Q: What does at 0 K, r2SCAN give for B3 beryllium sulfide?
A: The maximum clamped Pockels coefficient r^S is 0.31 pm/V, the maximum ratio of clamped n³r to the dielectric constant in the field direction is 0.48 pm/V and the constant-strain EO figure of merit n³r in the most favorable direction is 3.41 pm/V.

Q: What does at 0 K, r2SCAN give for Nb2O2(Se2O5)(SeO3)2 (Pc, monoclinic)?
A: The maximum clamped Pockels coefficient r^S is 2.32 pm/V, the maximum ratio of clamped n³r to the dielectric constant in the field direction is 1.43 pm/V and the constant-strain EO figure of merit n³r in the most favorable direction is 18.9 pm/V.

Task: estimate the at 0 K, r2SCAN result for ordered Mg0.25Cd0.5Zn0.25Te (I-4, tetragonal).
Answer: maximum clamped Pockels coefficient r^S 5.09 pm/V, clamped (n³r/ε)_max with ε along the field 9.28 pm/V and highest clamped EO figure of merit n³r 90.3 pm/V